Calculations on a 4-atom Fe cluster on α-cristobalite SiO2(101) with 4.9 single silanols per nm² (unreacted with the surface) with rev-vdW-DF2 (remark: the same calculation in r2SCAN+rVV10 missed its lab check; may include a change of the surface itself; rests on an intact structure that is metastable against reacting with the surface) yield a total energy difference, heaped or upright configuration minus flat-lying configuration of -0.68 eV.
Calculations on the N–La complex (NO–LaHf) in o-hafnia in Pca21 (defect charge +1, O site with CN = 3, C1 point symmetry) with HSE06 at r2SCAN's lattice yield a N–O bond length at the defect of 1.372 Å.